First-principles data

cubic HfO2 was studied in PBEsol, where its energy relative to the Pca21 structure equals 48.01 meV/atom.

Within rigid-ion Morse (force field), cubic ZrO2 in Fm-3m is found to have an energy relative to the Pca21 structure of 17.92 meV/atom.